Computed values

r²SCAN+D3(BJ) gives Rb4I3F (Pm-3m) (remark: doubtful: it includes the strain energy of another functional's geometry) an energy of mixing from RbI and RbF in the Fm-3m structure of 163.7 meV/atom.